First-principles data

diamond cubic Si (Fd-3m), Ni(Si), charge +1, spin 1/2, about C3v symmetry; r²SCAN on HSE06 geometries (remark: sensitive to the k-mesh); net spin magnetization summed over all Ni sites: 0.30 electrons; net spin magnetization summed over all Si sites: 0.70 electrons